First-principles data

tetragonal ZrPtCuSi₂ (zirconium platinum copper silicide) (I-4m2)
functional: DFT-r2SCAN
electric field gradient Vzz at Si: -0.65 ×10²¹ V/m²
quadrupole asymmetry parameter for silicon: 0.38